Calculated properties

| compound | symmetry | method | remark | B/G | v_l [km s⁻¹] | speed of sound (transverse waves) [km s⁻¹] | mean sound velocity v_m [km s⁻¹] | Debye temperature [K] | minimum lattice thermal conductivity κ_min [W/mK] |
|---|---|---|---|---|---|---|---|---|---|
| AuCo₃N | Pm3̄m | r²SCAN | metallic, and in good metals electrons carry most of the heat | 2.27 | 5.41 | 2.85 | 3.18 | 424 | 1.2 |
| Cr₃Fe₂MgO₈ | Cm | r²SCAN+U | - | 2.67 | 7.70 | 3.85 | 4.32 | 585 | 1.8 |
| Au₄Sc₅Zr | P4/mmm | r²SCAN | metallic, and in good metals electrons carry most of the heat | 2.42 | 4.14 | 2.13 | 2.39 | 261 | 0.63 |
| MnRuIr6 | P-6m2 | r²SCAN | metallic, and in good metals electrons carry most of the heat | 2.06 | 5.26 | 2.86 | 3.19 | 394 | 1.1 |
| Th2Zn17-type Fe₁₇Y₂ | - | r²SCAN | metallic, and in good metals electrons carry most of the heat | 1.90 | 5.73 | 3.19 | 3.55 | 441 | 1.2 |
| BaPd4Pt | Cmmm | r²SCAN | metallic, and in good metals electrons carry most of the heat | 2.54 | 4.13 | 2.10 | 2.35 | 261 | 0.64 |
| ordered Zr₀.₅Ti₀.₅Rh | Cmcm | r²SCAN | metallic, and in good metals electrons carry most of the heat | 3.17 | 5.49 | 2.59 | 2.91 | 341 | 0.92 |
| C9H9N3O2 | P-1 | r²SCAN+rVV10 | - | 2.37 | 3.88 | 2.02 | 2.26 | 325 | 1.0 |
| BaGe₃Rh₆Si | P6̄m2 | r²SCAN | metallic, and in good metals electrons carry most of the heat | 2.18 | 5.42 | 2.89 | 3.23 | 383 | 0.99 |
| Ag₃Al₂Zr₂ | Cmmm | r²SCAN | metallic, and in good metals electrons carry most of the heat | 2.48 | 4.70 | 2.41 | 2.70 | 304 | 0.76 |
| Li₃GaF₆ (lithium hexafluorogallate) | Pna2₁ | r²SCAN | - | 1.84 | 5.64 | 3.16 | 3.52 | 489 | 1.5 |
| Cr₂MnSi | Immm | r²SCAN | metallic, and in good metals electrons carry most of the heat | 1.08 | 7.00 | 4.51 | 4.95 | 657 | 1.8 |
| Bi₂Pd₉Ti | P4/mmm | r²SCAN | metallic, and in good metals electrons carry most of the heat | 3.66 | 4.15 | 1.86 | 2.09 | 245 | 0.68 |
| Y2Cu3ZnAl4 | P-4m2 | r²SCAN | metallic, and in good metals electrons carry most of the heat | 2.08 | 5.55 | 3.01 | 3.36 | 386 | 0.96 |
| Ni8GaSi2 | C2/m | r²SCAN | metallic, and in good metals electrons carry most of the heat | 3.09 | 5.78 | 2.75 | 3.09 | 416 | 1.3 |
| AsCrOW | P4/nmm | r²SCAN | metallic, and in good metals electrons carry most of the heat | 2.92 | 4.69 | 2.27 | 2.55 | 293 | 0.76 |
| AlSe₄Y₅ | I4/m | r²SCAN | metallic, and in good metals electrons carry most of the heat | 1.60 | 5.01 | 2.93 | 3.24 | 331 | 0.71 |
| V₂W₃ | P1̄ | r²SCAN | metallic, and in good metals electrons carry most of the heat | 2.85 | 5.20 | 2.54 | 2.85 | 346 | 0.95 |
| Ba2ZnGe3 | P63/mmc | r²SCAN | metallic, and in good metals electrons carry most of the heat | 1.53 | 3.97 | 2.35 | 2.60 | 256 | 0.53 |
| Gd₄Hf₃O₁₂ | P1̄ | r²SCAN | - | 2.12 | 5.64 | 3.04 | 3.39 | 424 | 1.1 |
| I₆TeTl₂ | P2₁/c | r²SCAN+rVV10 | - | 2.90 | 2.00 | 0.97 | 1.09 | 95 | 0.19 |
| Cu2HfS3 | P21/m | r²SCAN | - | 2.18 | 4.04 | 2.15 | 2.40 | 268 | 0.65 |
| HfCo3Al2 | P-3m1 | r²SCAN | metallic, and in good metals electrons carry most of the heat | 1.57 | 5.89 | 3.46 | 3.83 | 486 | 1.3 |
| B₆FeLu₂ | Pbam | r²SCAN | metallic, and in good metals electrons carry most of the heat | 1.05 | 7.32 | 4.74 | 5.20 | 727 | 2.1 |
| AuGa₁₂Sc₄ | Im3̄m | r²SCAN | metallic, and in good metals electrons carry most of the heat | 2.02 | 4.68 | 2.56 | 2.85 | 328 | 0.81 |
| Ca₃Ga₃Ge₂Ir | P6̄2m | r²SCAN | metallic, and in good metals electrons carry most of the heat | 1.67 | 4.63 | 2.67 | 2.97 | 325 | 0.75 |
| AsCrO₅ | P2₁/c | r²SCAN+U+rVV10 | - | 1.29 | 5.84 | 3.60 | 3.97 | 530 | 1.5 |
| AlLa₂Zn₇ | P4̄m2 | r²SCAN | metallic, and in good metals electrons carry most of the heat | 1.94 | 4.46 | 2.47 | 2.75 | 304 | 0.72 |
| F₄KTi | Pnma | r²SCAN+U | - | 1.75 | 4.66 | 2.65 | 2.95 | 352 | 0.89 |
| CrIrTe | Cmcm | r²SCAN+rVV10 | metallic, and in good metals electrons carry most of the heat | 1.26 | 3.24 | 2.01 | 2.22 | 241 | 0.54 |
| LaRhGa3 | Cmcm | r²SCAN | metallic, and in good metals electrons carry most of the heat | 1.92 | 4.69 | 2.60 | 2.90 | 321 | 0.76 |
| Ba4O3 | P-43m | r²SCAN+rVV10 | - | 3.79 | 3.24 | 1.43 | 1.62 | 153 | 0.34 |